1. Nb₃Se₄(10-10) contact to SnO₂(110): r2SCAN+rVV10 with HSE06 band edges (remark: this method failed a lab check: a barrier's change between two metals on one substrate) Schottky barrier height for electrons -0.275 eV, Schottky barrier height for holes 3.13 eV
2. CoB(210) contact to perovskite CaSnO₃(010): r2SCAN+rVV10 with HSE06 band edges (remark: this method failed a lab check: a barrier's change between two metals on one substrate) Schottky barrier height for electrons 1.40 eV, Schottky barrier height for holes 2.81 eV
3. interface between Ir(001) and Al₂O₃(01−12) (corundum structure): r2SCAN+rVV10 with HSE06 band edges Schottky barrier height for electrons 4.53 eV
4. Ir₂Si(001) contact to KHoS₂(0001): r2SCAN+rVV10 with HSE06 band edges (remark: this method failed a lab check: a barrier's change between two metals on one substrate; 4f levels left out) Schottky barrier height for electrons 2.94 eV, Schottky barrier height for holes 0.241 eV
5. Er₃Si₅ on CdS(000-1): r2SCAN with HSE06 band edges (remark: this method failed a lab check: a barrier's change between two contacts on one III–V crystal; this method failed a lab check: a barrier's change between two nitrides or other such compounds on Si or Ge; 4f levels left out) Schottky barrier height for electrons -0.145 eV, Schottky barrier height for holes 2.31 eV
6. IrO₂(101) contact to monoclinic Al₂O₃(100): r2SCAN+rVV10 with HSE06 band edges (remark: this method failed a lab check: a barrier's change between two metals on one substrate) Schottky barrier height for electrons 3.46 eV, Schottky barrier height for holes 3.18 eV
7. 1T'-MoTe₂(001) contact to BaSnF₆(11-20): r2SCAN+rVV10 with HSE06 band edges (remark: this method failed a lab check: a barrier's change between two metals on one substrate) Schottky barrier height for electrons 1.45 eV, Schottky barrier height for holes 6.30 eV
8. Ta on BeTe(001): r2SCAN with HSE06 band edges (remark: this method failed a lab check: a barrier's change between two contacts on one III–V crystal; this method failed a lab check: a barrier's change between two nitrides or other such compounds on Si or Ge) Schottky barrier height for electrons 2.22 eV, Schottky barrier height for holes 0.185 eV
9. Pnnm Pd2B(101) on R-3c InF3(01-12): r2SCAN+rVV10 with HSE06 band edges (remark: this method failed a lab check: a barrier's change between two metals on one substrate) Schottky barrier height for electrons 1.05 eV, Schottky barrier height for holes 5.39 eV
10. FePd(001) contact to SrO(100): r2SCAN+rVV10 with HSE06 band edges (remark: this method failed a lab check: a barrier's change between two metals on one substrate) Schottky barrier height for electrons 0.948 eV, Schottky barrier height for holes 3.83 eV
11. NiS(11-20) contact to Na₂Te(110): r2SCAN+rVV10 with HSE06 band edges (remark: this method failed a lab check: a barrier's change between two metals on one substrate) Schottky barrier height for electrons 1.76 eV, Schottky barrier height for holes 0.964 eV
12. ML Sb₂Te₃/Ti₂CCl₂ interface: r2SCAN+rVV10 with HSE06 band edges (remark: this method failed a lab check: a barrier's change between two contacts, against spectra) Schottky barrier height for electrons 0.261 eV, Schottky barrier height for holes 0.473 eV